Calculated properties

Within ωB97M(2)//PBE0-D3(BJ), the gas-phase reaction EtCpH → cyclo[C(CH2)CH2CHCHCH] + CH3 (EtCpH: 1-ethylcyclopentadiene) is found to have a reaction enthalpy at 298 K of 299.3 kJ/mol.
Within r²SCAN+rVV10, the band of the C-H stretch of CH2 bonded to C and N (mixed with the symmetric C-H stretch of CH3 bonded to N; the lower in wavenumber of 2 such; one mode per cell) at the reacting site after the step O-H* + Hf(NEtMe)4 → O-Hf(NEtMe)3* + HNEtMe on Ge(100)-(2×1) surface made up of H–Ge–Ge–OH dimers with all OH groups on one side of the row (cell area 1.3 nm²) (remark: the product may have lower forms) is found to have a mean length of the stretching bonds of 1.103 Å, a Cartesian force constant between the bond's two atoms (along the bond) of 27.0 eV/Å² and a share of the named motion in the band of 48 %.
Within rev-vdW-DF2, MeCHO adsorbed on bare W(110) (molecular adsorption, coverage 0.88 nm⁻²) (remark: the same calculation in r2SCAN+rVV10 missed its lab check) is found to have an adsorption energy (negative if bound) of -2.22 eV.
Within PBE0-D3(BJ), the gas-phase reaction Ti(iPr)4 → Ti(iPr)3 + iPr is found to have a bond dissociation enthalpy at 298 K of 228.1 kJ/mol and a reaction entropy at 298 K and 1 bar of 192 J/(mol K).
Within DD-r²SCAN, a Ni-on-Al substitution in wurtzite AlN (net spin moment: 2 μB for charge -1, 1 μB for charge -2) (remark: such values missed their lab check) is found to have a relaxation energy (charge -1, from the geometry of charge -2) of 0.69 eV, a Huang Rhys factor (charge -1, from the geometry of charge -2) of 10, an effective phonon energy (charge -1, along the -1/-2 configuration coordinate) of 56 meV, a relaxation energy (charge -2, from the geometry of charge -1) of 0.64 eV, a Huang Rhys factor (charge -2, from the geometry of charge -1) of 10 and an effective phonon energy (charge -2, along the -1/-2 configuration coordinate) of 52 meV.
Within transition-state theory on ωB97M-V//r²SCAN+rVV10, tricarbonyl(trimethylenemethane)ruthenium adsorbed on a full inhibitor layer of aniline (bound by aniline + OH* → C6H6N* + H2O; 4.2 per nm²), less one molecule per cell, on a-HfO2 with an OH site density of 6.7 sites/nm² (1.19 nm² supercell) (remark: not checked against measurements; one patch of a glass that a learned potential made; with estimated vibrations) is found to have a log10 of the rate constant of molecular desorption in s⁻¹ (150 °C) of 10.7, a log10 of the rate constant of molecular desorption in s⁻¹ (250 °C) of 12.0 and a log10 of the rate constant of molecular desorption in s⁻¹ (350 °C) of 12.9.
An ordered monolayer of the thiol C8H18S (R-SH → RS* + ½ H2, R = octyl) on clean Cu(100) (Γ = 3.94 molecules nm⁻², 1/cell) was studied in r²SCAN+rVV10 on rev-vdW-DF2 geometries (remark: this kind of calculation missed its lab check; without the metal adatoms that real thiolates bind; such changes were mostly too negative), where its change in work function on coating equals -1.58 eV.
Within RPBE//rev-vdW-DF2, the reaction Al(N(CH3)2)(EtCp)* → Al(N(CH3)2)* + (EtCp)* on Al-terminated RuAl(100) is found to have an activation barrier from the adsorbed reactant of 0.69 eV.
the formation of Ni(s) and 4 CO(g) from Ni(CO)4(g) was studied in RPBE//rev-vdW-DF2 (remark: this method missed its lab check, putting depositions too far uphill), where its electronic reaction energy equals 2.65 eV, its reaction free energy with each gas at 1 bar (200 °C) equals 0.50 eV, its reaction free energy with each gas at 1 bar (300 °C) equals 0.09 eV and its reaction free energy with each gas at 1 bar (400 °C) equals -0.31 eV.
Within optB88-vdW//rev-vdW-DF2, the reaction HI* → H* + I* on Mo(110) (remark: not checked against measurements) is found to have a reaction energy (each species adsorbed separately) of -2.44 eV.
BBr2(SH) → BBr(SH) + Br (gas phase) was studied in r²SCAN-D4//ωB97X-D3(BJ) (remark: not checked against measurements), where its bond dissociation energy at 0 K equals 4.11 eV.
Within r2SCAN meta-GGA, an O atom (bonded to 1 Ga and 2 Zn at 1.81 to 1.93 Å) in low-density non-crystalline InGaZnO4 (mass density 4.75 g/cm³) (quenched structure 8, no defects) (remark: such values missed their lab check; a learned potential made the glass) is found to have a quadrupole coupling C_Q of ¹⁷O of 5.24 MHz and a field-gradient asymmetry η of 0.60.
Within ωB97X-D3(BJ), the gas-phase ligand exchange Al(CH3CH(CH3)O)(CH3)2 + SiH2Cl2 → Al(CH3CH(CH3)O)(CH3)Cl + SiH2ClCH3 is found to have a Al-Cl distance (new bond in the first product) of 2.11 Å, a Al-Cl Mayer bond order (new bond in the first product) of 1.14, a Hirshfeld charge on the Al in the first product of 0.60 e, a Si-C distance (new bond in the second product) of 1.86 Å, a Si-C Mayer bond order (new bond in the second product) of 1.13 and a Hirshfeld charge on the Si in the second product of 0.35 e.
the polar dissociation of an isolated CHFClBr molecule to CHFBr⁺ and Cl⁻ by electron impact was studied in ωB97M-V//ωB97X-D3(BJ) (remark: not checked against measurements), where its thermochemical threshold energy at 0 K equals 8.13 eV.
Within r²SCAN + Boltzmann transport with a constant relaxation time, Nb5 P4 Pd4 (I4/m) (r2SCAN-optimized geometry) (remark: this method missed its lab check on Hall coefficients for a constant mean free path) is found to have an ordinary weak-field Hall coefficient at 295 K (negative if electron-like) (field along a) of 0.814 ×10⁻¹⁰ m³/C, an ordinary weak-field Hall coefficient at 295 K (negative if electron-like) (field along c) of 9.97 ×10⁻¹⁰ m³/C and an ordinary weak-field Hall coefficient at 295 K (negative if electron-like) (averaged over directions) of 3.87 ×10⁻¹⁰ m³/C.
Within r²SCAN+rVV10, 12.5 cat.% Y-doped tetragonal (P42/nmc) ZrO2 with charge-compensating vacancies on 3.12% of the oxygen sites and the dopants filling consecutive cation planes perpendicular to the c axis of the polar phase (Zr28Y4O62 supercell, zero stress) is found to have a shortest edge of the pseudocubic cell of 5.128 Å, a middle edge of the pseudocubic cell of 5.142 Å and a longest edge of the pseudocubic cell of 5.153 Å.
Within ωB97M-V//ωB97X-D3(BJ), the gas-phase dissociation TeMe(SMe)⁻ → Te(SMe)⁻ + CH3 (remark: not checked against measurements) is found to have a dissociation energy at 0 K of 0.80 eV.
Within ωB97M-V//ωB97X-D3(BJ), the gas-phase ion-pair formation e⁻ + HfF(NMe2)3 → HfF(NMe2)2⁺ + NMe2⁻ + e⁻ (remark: not checked against measurements) is found to have a thermochemical threshold energy at 0 K of 9.61 eV.
Within GGA-PBEsol, the band of the O-H stretch of hydrogen-bonded OH bonded to Mo and Si (one mode per cell) at the reacting site after the step Mo(CO)6 → Mo(CO)5* + CO on α-cristobalite SiO2(101) with 4.9 single silanols per nm² (1.6 nm² cell) (remark: such values missed their lab check in r2SCAN+rVV10; the product may have lower forms) is found to have a harmonic wavenumber of 3267 cm-1.
Within r²SCAN ΔSCF on r²SCAN+rVV10 geometries, a Pt atom (in C8H13Pt; bonded to 7 C, and to Si of the surface) of reacted Pt(MeCp)Me3 (split into C8H13Pt (on Si) and CH3 (on Si)) on bare NiSi(010), in the setting Pnma, whose b is the shortest axis (coverage 0.89 per nm²) (remark: its lab check passed, but had no case like this; the thin slab distorts; the surface is metastable, as it has a lower form; its calibration, in a metal, may not carry over; other products may be lower; less sure for a transition metal in a compound) is found to have a core-level Pt 4f7/2 binding energy (from the Fermi level, calibrated to one measured line) of 73.32 eV.
Within r²SCAN+rVV10//rev-vdW-DF2, the reaction Rh(CH2CHCH2)3(g) + 9/2 N2H4(g) → Rh(s) + 6 HCN(g) + 15/2 H2(g) + 3/2 N2(g) + 3 CH4(g) (remark: this method missed its lab check, putting depositions too far uphill) is found to have an electronic reaction energy of 3.78 eV, a reaction free energy with each gas at 1 bar (200 °C) of -6.75 eV, a reaction free energy with each gas at 1 bar (300 °C) of -8.47 eV and a reaction free energy with each gas at 1 bar (400 °C) of -10.21 eV.
A Zn atom (bonded to 4 O; 3.14 Å from the defect) at an O vacancy holding one H (charge +1; as H on metal; the missing O was bonded to 2 In, 1 Ga and 1 Zn; nearest metals Zn at 1.9 Å, In at 2.2 Å, Ga at 2.4 Å, In at 2.6 Å and Zn at 3.1 Å) in In-Ga-Zn oxide (amorphous, 2:1:2 metal atomic ratio) was studied in r2SCAN meta-GGA (remark: not checked against measurements; a learned potential made the glass; without the cell's charged background, about 0.2 eV higher per unit of positive charge; with the core hole its sign may differ), where its initial-state Zn 1s binding-energy shift (relative to its element's mean in the defect-free film) equals 0.04 eV and its initial-state Zn 1s binding-energy shift (relative to the same atom without the defect) equals 0.14 eV.
Within r2SCAN meta-GGA, HP-LaPdSn (r2SCAN-optimized geometry) is found to have a ballistic conductance per area (across the (0001) plane) of 0.222 ×10¹⁵ S/m², a ballistic conductance per area (across the (10-10) plane) of 0.105 ×10¹⁵ S/m², a ballistic conductance per area (across the (11-20) plane) of 0.105 ×10¹⁵ S/m² and a ballistic conductance per area (across the (10-11) plane) of 0.209 ×10¹⁵ S/m².
The reaction O-H* + Hf(NMe2)4 → O-Hf(NMe2)3* + HNMe2 (Hf(NMe2)4 = tetrakis(dimethylamido)hafnium) on a-TiO2 with an OH site density of 4.1 sites/nm² (10 Pa gas pressure, 1.46 nm² cell) was studied in transition-state theory on r²SCAN+rVV10 (remark: this method missed its lab check on sticking probabilities; one patch of a glass that a learned potential made), where its Arrhenius activation energy of the reaction from the adsorbed state (250 °C) equals 0.25 eV, its log10 of the prefactor of the reaction from the adsorbed state in s⁻¹ (250 °C) equals 14.7, its log10 of the rate constant of the reaction from the adsorbed state in s⁻¹ (250 °C) equals 12.3, its log10 of the reverse rate constant in s⁻¹ (250 °C) equals 3.0 and its log10 of the reaction probability per collision (250 °C) equals 0.0.